At the harmonic transition-state theory on r²SCAN+rVV10//rev-vdW-DF2 level, the reaction IrCp(CO)2* + O* → Ir(CO)2* + cyclo[CH(O)CHCHCHCH]* on Ir(111) (remark: the same calculation in rev-vdW-DF2 missed its lab check on barriers; an adsorbate's ring lies on the surface, and has nearly left its metal; the saddle is only one stage's, and another may be higher; DFT didn't follow the whole path) shows a log₁₀(k<sub>1</sub>/s⁻¹), forward step, per site with θ = 1 for each adsorbed reactant, T = 200 °C of -3.8, a log₁₀(k<sub>1</sub>/s⁻¹), forward step, per site with θ = 1 for each adsorbed reactant, T = 300 °C of -0.7 and a log₁₀(k<sub>1</sub>/s⁻¹), forward step, per site with θ = 1 for each adsorbed reactant, T = 400 °C of 1.4. According to harmonic transition-state theory on optB88-vdW//rev-vdW-DF2, the step (CH3)2NNH2* → N(CH3)2* + NH2* on the (0001) surface of ruthenium precovered with 1.3 PhEt per nm² (1.59 nm² cell, PhEt: ethylbenzene) (remark: the same calculation in rev-vdW-DF2 missed its lab check on clean surfaces' barriers; may be too fast, as any rise to the separated fragments isn't counted) has a log10 of the forward rate constant in s⁻¹ at 200 °C of 10.8, a log10 of the forward rate constant in s⁻¹ at 300 °C of 11.2 and a log10 of the forward rate constant in s⁻¹ at 400 °C of 11.6. According to harmonic transition-state theory on optB88-vdW//rev-vdW-DF2, SiHCl<sub>3</sub>* → SiCl<sub>3</sub>* + H* on NiSi(111), Ni/Si termination, 1.9 OCH(CH3)CH2NMe2 per nm² precoverage (1.54 nm² cell, dmap: 1-dimethylamino-2-propoxide) (remark: the same calculation in rev-vdW-DF2 missed its lab check on clean surfaces' barriers; the layer has a lower arrangement that the search missed; the barrier may be too low, as DFT didn't follow the whole path; may be too fast, as any rise to the separated fragments isn't counted) has a log10 of the forward rate constant in s⁻¹ at 200 °C of 9.8, a log10 of the forward rate constant in s⁻¹ at 300 °C of 10.4, a log10 of the forward rate constant in s⁻¹ at 400 °C of 10.8 and a log10 of the reactive uptake coefficient at 300 °C, excluding site blocking by the layer of -1.3. At the harmonic transition-state theory on r²SCAN+rVV10//rev-vdW-DF2 level, the splitting of surface-bound HI into hydrogen and iodine adatoms on the (110) face of molybdenum precovered with 8.9 chlorine atoms per square nanometer (surface cell area 1.12 nm²) (remark: the same calculation in rev-vdW-DF2 missed its lab check on clean surfaces' barriers; the layer rearranges into a higher form than its reference, and a lower one may exist; the barrier may be too low, as DFT didn't follow the whole path) shows a log10 of the forward rate constant in s⁻¹ at 200 °C of 7.1, a log10 of the forward rate constant in s⁻¹ at 300 °C of 7.9, a log10 of the forward rate constant in s⁻¹ at 400 °C of 8.5, a base-10 logarithm of the per-site reverse rate constant in s⁻¹ at 300 °C and unit coverages of 1.2 and a log10 of the reactive uptake coefficient at 300 °C, excluding site blocking by the layer of -4.4. According to harmonic transition-state theory on RPBE//rev-vdW-DF2, Al–CH<sub>3</sub>CH(CH<sub>2</sub>)CH<sub>3</sub> bond cleavage in Al(CH<sub>3</sub>CH(CH<sub>2</sub>)CH<sub>3</sub>)(Cp)*, giving Al(Cp)* and CH<sub>3</sub>CH(CH<sub>2</sub>)CH<sub>3</sub>*, on Al-terminated Al<sub>3</sub>Ti(110) (remark: no saddle, as the path falls straight to the products) has a log10 of the forward rate constant in s⁻¹ at 200 °C of 10.9, a log10 of the forward rate constant in s⁻¹ at 300 °C of 11.2, a log10 of the forward rate constant in s⁻¹ at 400 °C of 11.4 and a base-10 logarithm of the per-site reverse rate constant in s⁻¹ at 300 °C and unit coverages of 7.8. According to harmonic transition-state theory on r²SCAN+rVV10//rev-vdW-DF2, the decomposition of *RhCl(PF3)2 to *RhCl(PF3) and *PF3 on CH3-modified Rh(211) (CH3 coverage 7.9 nm⁻²) (slab cell with a surface area of 1.78 nm²) (remark: the same calculation in rev-vdW-DF2 missed its lab check on clean surfaces' barriers; the layer rearranges into a higher form than its reference, and a lower one may exist; a pose with a barely broken bond is lower; an adsorbed state may be short-lived; the search may have missed a lower arrangement of the layer; only an estimate, as no saddle converged; the slab's lower magnetic state isn't used; may be too fast, as any rise to the separated fragments isn't counted) has a log10 of the forward rate constant in s⁻¹ at 200 °C of 11.8, a log10 of the forward rate constant in s⁻¹ at 300 °C of 12.0 and a log10 of the forward rate constant in s⁻¹ at 400 °C of 12.1. According to harmonic transition-state theory on RPBE//rev-vdW-DF2, the reaction Ti(CH3)Cl3* → TiCl3* + CH3* on Si-terminated C54-TiSi2(111) precovered with 17.6 H per nm² (1.36 nm² cell) (remark: the surface itself rearranges; the layer rearranges into a higher form than its reference, and a lower one may exist; it may split as it lands; the layer has a lower arrangement that the search missed; the barrier may be far too high, as the path may not begin at the reactant's lowest pose; the search may have missed a lower arrangement of the layer; may include a further rebuilding of the surface; only an estimate, as no saddle converged; may be too fast, as any rise to the separated fragments isn't counted; the reactant is unbound in this method, so this means little) has a log10 of the forward rate constant in s⁻¹ at 200 °C of 7.1, a log10 of the forward rate constant in s⁻¹ at 300 °C of 8.2 and a log10 of the forward rate constant in s⁻¹ at 400 °C of 8.9. At the harmonic transition-state theory on rev-vdW-DF2 level, the reaction Pt(CH3)2(CO)2* → Pt(CH3)2(CO)* + CO* on Si-terminated PtSi(011) (axes b < a < c) precovered with 15.8 Si per nm² (1.58 nm² cell) (remark: this method missed its lab check on clean surfaces' barriers; the surface itself rearranges; the search may have missed a lower arrangement of the layer; may be too fast, as any rise to the separated fragments isn't counted) shows a log10 of the forward rate constant in s⁻¹ at 200 °C of 8.9, a log10 of the forward rate constant in s⁻¹ at 300 °C of 9.7, a log10 of the forward rate constant in s⁻¹ at 400 °C of 10.4 and a log10 of the reaction probability per incident gas molecule at 300 °C of 0.0.